First-principles data

According to r2SCAN meta-GGA, BiC2Hf4Sb (space group P-6m2, hexagonal) has an average Bader volume per Hf atom of 13.7 Å^3, an average Bader volume per C atom of 14.9 Å^3, an average Bader volume per Bi atom of 29.5 Å^3 and an average Bader volume per Sb atom of 27.7 Å^3.